DFT-PBEsol predicts that intermetallic TiNb₂Mn₃ (space group P4/mmm) (uniaxial strain ε = +2.4% along [001]) (remark: doubtful: the average over energy may be far from the value at the Fermi level itself, and can even change the other way) has a DOS within ~0.2 eV of EF of 0.770 states/eV per atom.
DFT-PBEsol gives Sr₂CoGe (strontium cobalt germanide) (space group R3m) a DOS within ~0.2 eV of EF of 0.997 states/eV per atom, a ⟨vF⟩ of 2.553 10⁵ m/s and a Poisson's ratio (Voigt–Reuss–Hill average) of 0.344.
N12 gives intermetallic Ru₄Co₂PtNi (space group Amm2) a DOS within ~0.2 eV of EF of 1.394 states/eV per atom, a spin polarisation of the electronic states near the Fermi level of -1.53 % and a highest spin magnetic moment among all atomic sites of 1.152 μB.
rMS-RPBEl predicts that Cr3Si-type trimolybdenum silicide ((001) plane strained biaxially by -1.5%) (remark: doubtful) has a DOS within ~0.2 eV of EF of 0.476 states/eV per atom.
DFT (r2SCAN) gives intermetallic Ta₇V (space group Pmmm) ((100) plane strained biaxially by -1.6%) a DOS within ~0.2 eV of EF of 1.342 states/eV per atom, a ΔE vs. the undeformed cell of 7.016 meV per atom and an average in-plane stress (σxx + σyy)/2 (tensile > 0) of -4.033 GPa.
DFT (LDA) gives GeIn₂MgN₄ (space group Pmm2) (lattice parameters set to MgIn₂SnN₄ values) a DOS within ~0.2 eV of EF of 0.092 states/eV per atom.
r2SCAN+SOC gives Hf₃C₂ (hafnium carbide) (space group P3̄m1) a DOS within ~0.2 eV of EF of 0.540 states/eV per atom.
PBEsol+SOC predicts that VIr2Zn (space group P4/mmm) has a DOS within ~0.2 eV of EF of 0.794 states/eV per atom.
DFT (r2SCAN) predicts that BaCoZnAl (space group R3m) has a DOS within ~0.2 eV of EF of 0.731 states/eV per atom and a ⟨vF⟩ of 3.387 10⁵ m/s.
DFT (r2SCAN) gives intermetallic ZrRuCoMg (space group F4̄3m) a DOS within ~0.2 eV of EF of 0.742 states/eV per atom, a ⟨vF⟩ of 4.055 10⁵ m/s, a G_Hill of 69.04 GPa, a Young's modulus E in the Hill approximation of 179.6 GPa, a Poisson's ratio (Voigt–Reuss–Hill average) of 0.301 and a longitudinal sound velocity vl (polycrystalline) of 5.686 km/s.
DFT (LDA) gives CHf₃N₂Zr (space group R3m) (uniaxial strain ε = +4.5% along [112̄0]) a DOS within ~0.2 eV of EF of 0.418 states/eV per atom.
SCAN predicts that intermetallic Fe₅Pb (space group P3̄m1) (lattice parameters set to Fe₅Ge values) has a DOS within ~0.2 eV of EF of 0.501 states/eV per atom, a spin polarisation of the electronic states near the Fermi level of -32.13 % and a highest spin magnetic moment among all atomic sites of 2.594 μB.
SOGGA gives MoMn₃Se₄ (molybdenum manganese selenide) (space group P4̄3m) (remark: doubtful) a DOS within ~0.2 eV of EF of 0.651 states/eV per atom, a spin polarisation of the electronic states near the Fermi level of 61.03 % and a highest spin magnetic moment among all atomic sites of 3.187 μB.
DFT (LDA) gives intermetallic Nb₅Mn (space group P4/mmm) a DOS within ~0.2 eV of EF of 0.959 states/eV per atom.
DFT (r2SCAN) predicts that Sc4As2PSe (space group P4/mmm) has a DOS within ~0.2 eV of EF of 0.214 states/eV per atom, a G_Hill of 65.27 GPa, a Young's modulus E in the Hill approximation of 159.5 GPa, a single-crystal elastic constant C11 of 214.1 GPa, a single-crystal elastic constant C12 of 36.38 GPa and a single-crystal elastic constant C13 of 36.29 GPa.
DFT (r2SCAN) gives intermetallic NbV₂Sn (space group Ama2) a DOS within ~0.2 eV of EF of 1.174 states/eV per atom.
DFT (LDA) gives intermetallic Y₃Zn₄Al₂ (space group C2/m) a DOS within ~0.2 eV of EF of 0.659 states/eV per atom.
v2-sregTM predicts that intermetallic Ru₂NiGa₂ (space group I4mm) (lattice parameters set to Ru₂NiAl₂ values) has a DOS within ~0.2 eV of EF of 1.193 states/eV per atom.
DFT (r2SCAN) gives intermetallic MgZr₇ (space group Immm) a DOS within ~0.2 eV of EF of 0.785 states/eV per atom.
GAM predicts that Hg₂SSn₂Te₃ (space group Pmmm) has a DOS within ~0.2 eV of EF of 0.446 states/eV per atom.
DFT (r2SCAN) predicts that CuInSn₂O₆ (copper indium tin oxide) (space group R3) (-4.5% strain along the [0001] axis, no transverse cell relaxation) has a DOS within ~0.2 eV of EF of 0.744 states/eV per atom, a ΔE vs. the undeformed cell of 13.83 meV per atom and a tension-positive uniaxial stress of -7.542 GPa.
DFT (r2SCAN) predicts that intermetallic Sr₂Ca₃Ni₂ (space group C2/m) (lattice parameters set to Sr₂Ca₃Pt₂ values) has a DOS within ~0.2 eV of EF of 0.473 states/eV per atom, a G_Hill of 12.71 GPa, a Young's modulus E in the Hill approximation of 32.54 GPa, a Poisson's ratio (Voigt–Reuss–Hill average) of 0.280, a longitudinal sound velocity vl (polycrystalline) of 3.649 km/s and a transverse acoustic velocity vT in polycrystalline form of 2.018 km/s.
r2SCAN-L gives CaAgO₂ (calcium silver oxide) (space group P4/mmm) a DOS within ~0.2 eV of EF of 0.350 states/eV per atom and a ⟨vF⟩ of 5.315 10⁵ m/s.
vdW-DF-cx gives CLaNb₂Si₂ (space group P4/mmm) a DOS within ~0.2 eV of EF of 0.531 states/eV per atom.
optB88-vdW gives CoPtNi₂Si₄ (cobalt platinum nickel silicide) (space group I4mm) a DOS within ~0.2 eV of EF of 0.367 states/eV per atom.
LAK gives BInN₂ (space group P6̄m2) (lattice parameters set to GaBN₂ values) a DOS within ~0.2 eV of EF of 0.207 states/eV per atom and a ⟨vF⟩ of 3.901 10⁵ m/s.
DFT-PBEsol predicts that intermetallic Li₈Cu (space group I4/mmm) ((100) plane strained biaxially by +2%) has a DOS within ~0.2 eV of EF of 0.470 states/eV per atom, a ΔE vs. the undeformed cell of 1.217 meV per atom and an average in-plane stress (σxx + σyy)/2 (tensile > 0) of 0.703 GPa.
DFT (LDA) gives intermetallic NiAuSn₈ (space group C222) a DOS within ~0.2 eV of EF of 0.427 states/eV per atom.
WC gives intermetallic CoPt₂Cu₃ (space group Pmmm) a DOS within ~0.2 eV of EF of 0.707 states/eV per atom, a spin polarisation of the electronic states near the Fermi level of -48.48 % and a highest spin magnetic moment among all atomic sites of 1.878 μB.
r2SCAN+SOC predicts that MoO₃ (molybdenum trioxide) (space group P6/mmm) has a DOS within ~0.2 eV of EF of 0.158 states/eV per atom and a ⟨vF⟩ of 5.956 10⁵ m/s.
rMS-RPBEl gives MoCr₂Ge (molybdenum chromium germanide) (space group Ama2) (external pressure of 9 GPa) a DOS within ~0.2 eV of EF of 0.647 states/eV per atom.
DFT-PBEsol gives full-Heusler Co₂GaZr ((001) plane strained biaxially by -1%) a DOS within ~0.2 eV of EF of 0.508 states/eV per atom, a ⟨vF⟩ of 2.844 10⁵ m/s, a spin polarisation of the electronic states near the Fermi level of 54.79 %, a highest spin magnetic moment among all atomic sites of 0.548 μB, a MAE per atom (> 0 for easy axis) of -0.002 meV per atom and a Ku of -0.022 MJ/m³.